Computed values

HfGeSiO₆ (P2) by r2SCAN => V/N 17.9 Å^3/atom